r²SCAN+rVV10 with HSE06 band edges run on MgZnSe2 (P-4m2), interstitial Mn, an ordered alloy (remark: a lower state may be missing) finished: 0–0 transition energy for hole capture starting from charge state +1 = 1.93 eV, reorganisation energy λ for hole capture by a centre of charge +1 = 0.95 eV, average phonon energy ⟨ħω⟩ for hole trapping at a defect of charge +1 = 21 meV, lower bound on the Huang–Rhys factor S for hole capture in charge state +1 = 45.7, classical activation energy for non-radiative capture of a hole by the defect with charge +1 = 0.25 eV, emission FWHM at 300 K for hole capture in charge state +1 = 0.53 eV
r²SCAN ΔSCF on r²SCAN+rVV10 geometries run on NH/TiN(111) (1 ML, bulk-continuation N sites), Cl atom (in ClH2Si; bonded to Si; accepting 2 H bonds from N) of the adsorbed product of the step N-H* + SiH2Cl2 → N-SiH2Cl* + HCl, areal coverage of 1.08 per square nanometer (remark: its lab check passed, but had no case like this; an idealized termination; the product may have lower forms; the hole is probably overscreened in this small cell) finished: Cl 2p3/2 binding energy (referenced to the Fermi level, calibrated to one measured line) = 200.40 eV